Computed values

bare C54-TiSi2(001), surface Si atom (bonded to Ti, and to 2 O of the adsorbate; 0.7 Å above the adsorbate-free surface's top heavy atom) beside reacted RuO4 (split into O3Ru (on Si and Ti) and O (on Si and Ti)), coverage 0.64 per nm² by r2SCAN+rVV10 (remark: the thin slab distorts; the surface is metastable, as it has a lower form; other products may be lower) → length of the Si–Ti bond 2.49 Å, minimum Si–O bond distance to the adsorbed species 1.68 Å, longest Si–O(ads) bond length 1.71 Å